First-principles data

r2SCAN+rVV10 gives a single Au adatom on clean GaAs(110) (remark: this method missed its lab check on barriers) a hopping diffusion barrier in the easiest direction of 0.143 eV and a hopping diffusion barrier in the second easiest direction of 1.008 eV.
HSE06 gives the Mg-Al pair (Mg_{Ga}–Al_{Ga}) in wurtzite gallium nitride (charge 0, spin 1/2, about C1 symmetry, nucleus: Ga with 4 N at 1.90 to 1.96 Å, 1.9 Å from the atom with the most spin) (remark: may not be the lowest state of this charge; not fully relaxed; the cell is far too small for this state) a quadrupole coupling eQVzz/h of ⁶⁹Ga of -12.6 MHz, a field-gradient asymmetry η of 0.13, a net spin on the atom (in its Voronoi cell) of -0.002 electrons, a net s spin on the atom (in its PAW sphere) of -0.002 electrons, a net p spin on the atom (in its PAW sphere) of -0.002 electrons and a net d spin on the atom (in its PAW sphere) of 0.003 electrons.
transition-state theory on PBEsol gives one adsorbed H atom on an Ir(110) substrate (remark: the same calculation in r2SCAN+rVV10 missed its lab check on barriers) a rate per path of hopping in the second easiest direction (25 °C) of 2.2e+08 s⁻¹, a rate per path of hopping in the second easiest direction (100 °C) of 2e+09 s⁻¹, a rate per path of hopping in the second easiest direction (250 °C) of 2.9e+10 s⁻¹ and a rate per path of hopping in the second easiest direction (400 °C) of 1.3e+11 s⁻¹.
ωB97M-V//ωB97X-D3(BJ) gives the gas-phase reaction between RuO4 and H2S yielding the addition product RuO3(OH)(SH) (remark: not checked against measurements; a species has a lower, rearranged form; a ground state's spin is unsure) a reaction enthalpy at 298 K of 56.7 kJ/mol, a Gibbs energy of reaction at 100 °C and 1 bar of 105.6 kJ/mol, a Gibbs energy of reaction at 200 °C and 1 bar of 118.5 kJ/mol, a Gibbs energy of reaction at 300 °C and 1 bar of 131.1 kJ/mol and a Gibbs energy of reaction at 400 °C and 1 bar of 143.5 kJ/mol.
harmonic transition-state theory on rev-vdW-DF2 predicts that PH3(ads) → PH2(ads) + H(ads) on RuAl(110) with mixed Al/Ru termination (remark: this method missed its lab check on barriers; the saddle is mainly another motion than the bond's breaking) has a log10 of the forward rate constant in s⁻¹ (200 °C) of 11.2, a log10 of the forward rate constant in s⁻¹ (300 °C) of 11.3, a log10 of the forward rate constant in s⁻¹ (400 °C) of 11.4, a log10 of the backward rate constant in s⁻¹ (300 °C, per site at unit coverages) of 3.1 and a log10 of the reaction probability per collision from the gas (300 °C) of 0.0.
r2SCAN predicts that a freestanding 1.14 nm (110) film of copper (Fm-3m) (slab of 9 atomic layers, ordered F adlayer (5.5 atoms/nm²) on the top surface, 300 K, transport along [1-10], projected onto atomic spheres) has a share of the ballistic conductance (on the adsorbed F) of 1.6 %, a share of the ballistic conductance (layer 1 from the top) of 11.3 %, a share of the ballistic conductance (layer 2 from the top) of 9.6 %, a share of the ballistic conductance (layer 3 from the top) of 11.2 %, a share of the ballistic conductance (layer 4 from the top) of 10.7 % and a share of the ballistic conductance (layer 5 from the top) of 11.5 %.
rev-vdW-DF2 gives the reaction MoO2(acac)2* → MoO(acac)2* + O* on Mo(110) precovered with 4.6 H per nm² (1.75 nm² cell, acac: acetylacetonate) (remark: this method missed its lab check on clean surfaces' barriers) an energy of the transition state relative to the gas-phase reactant of -5.71 eV.
r2SCAN+rVV10//rev-vdW-DF2 gives the reaction Cu(hfac)(vtms)* → Cu(hfac)* + vtms* on Al-terminated θ-CuAl2(001) precovered with 1.6 hfac per nm² (1.83 nm² cell, hfac: hexafluoroacetylacetonate, vtms: vinyltrimethylsilane, SiC5H12) (remark: the same calculation in rev-vdW-DF2 missed its lab check on clean surfaces' barriers; the surface itself rearranges; the layer rearranges into a higher form than its reference, and a lower one may exist; it binds differently on the clean surface; the clean surface's value is doubtful; further bonds break past the saddle) an energy of the transition state less that on the clean surface, both relative to the gas of 0.75 eV.